Simulation summary

## monoclinic Nb$_2$Co$_2$NiAl intermetallic [P2/m]
PBEsol results
electronic density of states near the Fermi level (within about 0.4 eV): 0.869 states/eV per atom
maximum zone-centre vibrational frequency of the computational cell: 416.4 cm⁻¹

## monoclinic AlBGaSb$_3$ [Cm]
vdW-DF3-opt2 results
electronic density of states near the Fermi level (within about 0.4 eV): 0.062 states/eV per atom

## orthorhombic NbW$_2$Mo$_9$ intermetallic [Immm], (010) plane strained biaxially by +0.75%
HISS results
electronic density of states near the Fermi level (within about 0.4 eV): 0.389 states/eV per atom
total energy per atom referenced to zero strain: 2.593 meV per atom
mean in-plane stress σ$_∥$ (positive = tensile): 3.656 GPa

## W2Mo4CoRu3 [Amm2]
r2SCAN results
electronic density of states near the Fermi level (within about 0.4 eV): 0.742 states/eV per atom
spin polarization near E$_F$: -17.61 %
maximum zone-centre vibrational frequency of the computational cell: 255.1 cm⁻¹
largest local spin magnetic moment μ$_{spin}$: 1.929 μ_B

## monoclinic SrCaBi$_3$ intermetallic [C2/c]
BEEF-vdW results
electronic density of states near the Fermi level (within about 0.4 eV): 0.459 states/eV per atom
mixing energy relative to Ca$_2$Bi$_3$ and Sr$_2$Bi$_3$ in the Immm structure: 7.634 meV per atom

## Si3Sb4 [Fd-3m]
SCAN results
electronic density of states near the Fermi level (within about 0.4 eV): 0.579 states/eV per atom

## TiAl [Cmcm]
BEEF-vdW results
electronic density of states near the Fermi level (within about 0.4 eV): 0.870 states/eV per atom

## TiGaB [P-6m2]
r2SCAN results
electronic density of states near the Fermi level (within about 0.4 eV): 0.214 states/eV per atom
maximum zone-centre vibrational frequency of the computational cell: 667.8 cm⁻¹

## FePtNi4 [P2/m]
PBEsol results
electronic density of states near the Fermi level (within about 0.4 eV): 1.077 states/eV per atom
spin polarization near E$_F$: -56.27 %
maximum zone-centre vibrational frequency of the computational cell: 282.1 cm⁻¹
largest local spin magnetic moment μ$_{spin}$: 2.952 μ_B

## hexagonal HfPd$_2$Al intermetallic [P6$_3$/mmc]
LDA results
electronic density of states near the Fermi level (within about 0.4 eV): 0.510 states/eV per atom

## tetragonal Zr$_8$Pt$_2$AgAu intermetallic [I4/mmm], (100) plane strained biaxially by -0.8%
r2SCAN+SOC results
electronic density of states near the Fermi level (within about 0.4 eV): 0.594 states/eV per atom

## rhombohedral LiMgZn$_3$Al intermetallic [R3m]
r2SCAN+D3(BJ) results
remark: doubtful
electronic density of states near the Fermi level (within about 0.4 eV): 0.221 states/eV per atom

## orthorhombic Nb$_2$PdPt$_5$ intermetallic [C222]
PBEsol results
electronic density of states near the Fermi level (within about 0.4 eV): 0.550 states/eV per atom
polycrystalline shear modulus in the Voigt-Reuss-Hill approximation: 116.3 GPa
Hill-averaged Young's modulus: 305.7 GPa
maximum zone-centre vibrational frequency of the computational cell: 199.5 cm⁻¹
mixing energy relative to NbPd$_3$ and NbPt$_3$ in the I4/mmm structure: -8.062 meV per atom
Poisson's ratio ν$_H$ in the Hill approximation: 0.314

## 4Hb-TaS2 [P63/mmc], +1% biaxial strain in the (0001) plane, other dimensions held
MVS results
electronic density of states near the Fermi level (within about 0.4 eV): 0.520 states/eV per atom

## monoclinic Ge$_3$PbSi$_3$Sn [Pm]
AM05 results
electronic density of states near the Fermi level (within about 0.4 eV): 0.102 states/eV per atom
mixing energy relative to Sn$_2$Ge$_3$Si$_3$ and Pb$_2$Ge$_3$Si$_3$ in the Pm structure: -1.984 meV per atom

## Y3LuAl4 [Im-3m]
r2SCAN-L results
electronic density of states near the Fermi level (within about 0.4 eV): 0.417 states/eV per atom
mixing energy relative to YAl and LuAl in the Pm-3m structure: 4.195 meV per atom